compound, space group, system, method, remark, result, experiment
Mo3Rh2Cu3, No. 155, -, DFT-PBEsol, -, mean density of states in a window of roughly ±0.2 eV centred on E_F 0.765 states/eV per atom; polycrystalline shear modulus in the Voigt-Reuss-Hill approximation 82.19 GPa; Young's modulus (Voigt–Reuss–Hill average) 219.9 GPa; c11 349.7 GPa; c12 154.7 GPa; c13 173.4 GPa, -
M-yttrium niobate, -, -, HISS, -, computed band gap 6.07 eV, optical gap 4.3 eV (luminescence excitation spectrum)
BaSmGe2, No. 63, -, HSE12s, -, net spin moment 1.53 Bohr magnetons per atom, -
LiH3O2, No. 12, +1.5% biaxial (001) strain at constant perpendicular cell length, r2SCAN+D4, doubtful, direction-averaged hole mass m_h (harmonic mean) 3.601 mₑ, -
Sc2GaAlN4, No. 82, [110] axis strained uniaxially by +1.5%, DFT-r2SCAN, -, static relative permittivity 11.2, -
BeCdHgS3, No. 8, -, DFT-HSE06, -, computed direct band gap 2.144 eV; polycrystalline shear modulus in the Voigt-Reuss-Hill approximation 27.44 GPa; Young's modulus (Voigt–Reuss–Hill average) 72.60 GPa; ν (Hill average) 0.323; polycrystalline longitudinal sound velocity 4.388 km s⁻¹; isotropic aggregate V_S 2.245 km s⁻¹, -
MnCo3, No. 166, -, MACE-MPA-0 (machine-learned potential), without LO-TO splitting, highest Γ-point phonon frequency 223 cm^-1, -
Sn4SiGe3, No. 160, [0001] axis strained uniaxially by -1.5%, DFT-r2SCAN, -, mean atomic volume 28.2 Å³ per atom, -
TiVPt2Se8, P2/m, on the lattice of ZrVPt2Se8, DFT-HSE06, -, mean density of states in a window of roughly ±0.4 eV centred on E_F 0.244 states/eV per atom; spin polarization near E_F 29.69 %; maximum spin magnetic moment on a single atom 1.804 μB, -
Sc4PtNi2Ge, No. 166, -, MACE-MPA-0 (machine-learned potential), without LO-TO splitting, highest Γ-point phonon frequency 229 cm^-1, -
Mn2Fe2PtNi3, C2/m, -, DFT-PBEsol, -, mean atomic volume 11.6 Å³ per atom, -
C26H16Se2, No. 13, -, HLE16, -, computed band gap 2.50 eV, -